At the r2SCAN+rVV10 level, rhombohedral GaF3(01-12) on a rhombohedral IrF3(01-12) substrate shows a work of separation of 2.20 J/m², a shortest distance across of 1.89 Å and an interface dipole of 0.505 eV.